Simulation summary

[r2SCAN] Mg3ZrB6O14 (Cm), (221) surface: γ_surf = 1.2 J m-2
[r2SCAN+U] TiFeO3 (Cc): density ρ = 4.79 g cm⁻³, energy above the convex hull of competing phases = 25 meV per atom; vs measured: TiFeO3 (ilmenite, R-3): density = 4.79 g/cm³
[r2SCAN with independent particles and HSE06's gap] CaBeC2O6 (C222_1), gap: HSE06, wavelength: 589, thickness: 500: spread of the absorption onset energy E_onset between polarisations = 0.30 eV, α at λ = 589 nm = 0.00 per μm, maximum theoretical power conversion efficiency (PCE) of a solar absorber layer 500 nm thick = 0.0 %, high-frequency dielectric constant ε_∞ in the independent-particle approximation = 2.32, reciprocal dispersive power = 64.7
[r2SCAN+U] Cr2GaNaO4 (I-42m): density ρ = 4.75 g cm⁻³, energy above the convex hull of competing phases = 179 meV per atom
[r2SCAN] TiCrGe (Pnma): density ρ = 6.29 g cm⁻³, crystal binding energy relative to isolated atoms = 4.46 eV/atom, total DOS at the Fermi energy = 0.526 per eV per atom
[r2SCAN] CoMnO4 (I41md): largest atom-resolved magnetic moment = 2.32 Bohr magnetons, saturation magnetization = 0.22 T, energy gain of the FM state over the most stable alternative spin configuration = -10 meV per magnetic atom
[r2SCAN+rVV10] ZrCuSbO5 (P2_1/c): volume = 12 Å³ per atom
[r2SCAN] TiScCN (R3m): bulk modulus = 229 GPa
[r2SCAN] V3O4 (I4_1md): density ρ = 4.80 g cm⁻³, energy above the convex hull of competing phases = 5 meV per atom
[HSE06] Sn4Hf3Ni4Ac4F8 (P3m1): formation energy from the elements = -2.4 eV/atom
[r2SCAN] Ba2PF (R-3m): formation energy from the elements = -2.2 eV/atom
[r2SCAN] Zn3Mn2V5 (Pmma): volume = 14 Å³ per atom
[r2SCAN] NbMg2N3 (P2_1/c): magnetization M = 0.0 μ_B/atom
[r2SCAN] GaMgTbLa (F-43m): density ρ = 6.13 g cm⁻³, energy above the convex hull of competing phases = 75 meV per atom, total DOS at the Fermi energy = 0.66 per eV per atom
[r2SCAN+rVV10] Nb2GaAgS5 (Pmn2_1): density ρ = 5.11 g cm⁻³, energy above the convex hull of competing phases = 38 meV per atom
[r2SCAN+rVV10] Bi4TeS5 (Pmn2_1): formation energy from the elements = -0.4 eV/atom
[r2SCAN] Al3Be3Sc2YSi3C9 (P6_3): formation energy from the elements = -0.4 eV/atom
[r2SCAN] Sr2Ge2Si (C2/m): formation energy from the elements = -0.6 eV/atom
[r2SCAN] Mg2Al2O5 (C2/m): volume = 9 Å³ per atom
[r2SCAN+rVV10] GeV2S5 (P-1): volume = 18 Å³ per atom
[r2SCAN] LiNbO3-type ZnGeO3 (R3c): bulk modulus = 226 GPa
[r2SCAN] Ba4TiIr2O12 (P63mc): volume = 15 Å³ per atom
[r2SCAN] Ru4GeAs3 (R3): density ρ = 9.37 g cm⁻³, energy above the convex hull of competing phases = 170 meV per atom, crystal binding energy relative to isolated atoms = 4.86 eV/atom, total DOS at the Fermi energy = 0.60 per eV per atom
[r2SCAN] HfNbNi2 (R-3m), no spin: volume = 15 Å³ per atom
[r2SCAN] Fe3Ca3As5P (P-1): volume = 20 Å³ per atom
[r2SCAN] Ni8Fe4Pa (I4/mmm): volume = 12 Å³ per atom
[PBEsol] Ta2Zr3N4 (P6_3/mmc), (21-30) facet: γ_surf = 2.5 J m-2
[r2SCAN] Fe6Zn2S11 (C2): magnetization M = 0.0 μ_B/atom
[r2SCAN+U] VHfFeMgO6 (R3): volume = 11 Å³ per atom
[r2SCAN] SrNi3B3 (C2/m): theoretical bandgap energy = 0.0 eV
[r2SCAN+rVV10] Zn2S3 (C222_1): theoretical min. direct gap = 1.78 eV
[r2SCAN] MnFePd2 (P4/mmm): density ρ = 9.43 g cm⁻³, energy above the convex hull of competing phases = 54 meV per atom, crystal binding energy relative to isolated atoms = 4.31 eV/atom, total DOS at the Fermi energy = 0.76 per eV per atom